Calculated properties

| Formula | Case | Method | Remark | Result |
|---|---|---|---|---|
| bare TiN(100) | Cl atom (in BCl2; bonded to B, and to Ti of the surface; one of 2 alike) of the adsorbed product of the step BCl3 → BCl2* + Cl*, coverage 0.86 per nm² | RPBE ΔSCF on r2SCAN+rVV10 geometries | its lab check passed, but had no case like this; the product may have lower forms | core-level Cl 2p3/2 binding energy (from the Fermi level, calibrated to one measured line) 199.69 eV |
| clean (10-10) surface of GaN | Cl atom (in Cl3Si; bonded to Si; one of 2 alike) of reacted SiCl4 (split into Cl3Si (on Ga and N) and Cl (on Ga)), coverage = 1.01/nm2 | HSE06 ΔSCF on r2SCAN+rVV10 geometries | its lab check passed, but had no case like this; other products may be lower | core-level Cl 2p3/2 binding energy (from the vacuum level of the adsorbate-free surface, calibrated to one measured line) 204.94 eV |
| hydroxylated monoclinic HfO2(001) surface (7.6 bridging OH/nm²) | Cl atom (in CH3AlCl; bonded to Al, and to Hf of the surface; accepting an H bond from O) of the adsorbed product of the step O-H* + AlMe2Cl → O-AlMeCl* + CH4, coverage = 0.95/nm2 | r2SCAN ΔSCF on r2SCAN+rVV10 geometries | its lab check passed, but had no case like this; the product may have lower forms | core-level Cl 2p3/2 binding energy (from the vacuum level of the adsorbate-free surface, calibrated to one measured line) 203.63 eV |